Calculated properties

Task: estimate the r2SCAN result for a (10-10) film of BaSr2Au6 (about 7 Å thick ({11-20} on the underlying hexagonal axes)).
Answer: DOS near E_F (about ±0.2 eV) 0.254 states/eV per atom

Q: What does HSE06 give for ScFeC2 (P4/nmm, No. 129)?
A: The DOS near E_F (about ±0.2 eV) is 0.290 states/eV per atom, the spin polarization near the Fermi level is -35.49 % and the highest spin moment of any atom is 2.697 μB.